RbNaCdSnS4 (space group I-4)
functional: DFT (r2SCAN)
volume: 27.6 Å^3/atom

AgMgVSO3 (space group P1)
functional: DFT (LDA)
remark: doubtful: it includes the strain energy of another functional's geometry
heat of formation: -1.89 eV/atom

trigonal In₂GaAs₂Sb (space group P3m1), -0.8% [0001] uniaxial strain
functional: DFT (r2SCAN)
electronic DOS in a window of about ±0.2 eV centered on the Fermi energy: 0.047 states/eV per atom
E(ε) − E(0): 0.563 meV/atom
stress along the uniaxial loading direction (positive for tension): -0.780 GPa

AuPSe4 (space group P-1)
functional: rVV10
harmonic mean of the directional hole effective masses: 1.936 m_e
VRH shear modulus G: 8.19 GPa
Hill-averaged Young's modulus: 21.39 GPa
Poisson's ratio νH in the Hill approximation: 0.307

rocksalt NbC, +0.75% [111] uniaxial strain
functional: MEAM (force field)
remark: without LO-TO splitting
highest Γ-point phonon frequency: 532 cm⁻¹
lab value: unstrained NbC (Fm-3m): zone-centre TO phonon 17 THz (zone-centre optical mode, TO and LO not distinguished)

tetragonal In₂GaAlN₄ (space group P-42m), (001) biaxial strain, ε = -3%
functional: DFT (r2SCAN)
lattice parameter a: 4.551 angstrom
c-axis lattice parameter: 4.921 angstrom
mass density: 6.231 g/cc
average nearest-neighbor distance ⟨dNN⟩: 1.962 angstrom
minimum first-shell distance around Al: 1.895 angstrom
maximum first-shell bond length around aluminum: 1.895 angstrom

BaSrS2O8 (space group R-3)
functional: PBEsol0+SOC
volume: 14.2 Å^3/atom

orthorhombic Al₂B₃As₃Sb₂ (space group Imm2), P = 4 GPa
functional: MS1
theoretical band gap: 0.00 eV